Calculated properties

Task: estimate the r2SCAN result for the tellurium–hydrogen complex (Te_{As}–H_{i}) in zinc-blende gallium arsenide (charge 0, atom: As with 4 Ga at 2.43 to 2.46 Å, 3.0 Å from the defect).
Answer: ground-state Bader charge of As -0.67 e and defect-induced change in the Bader charge on arsenic 0.00 e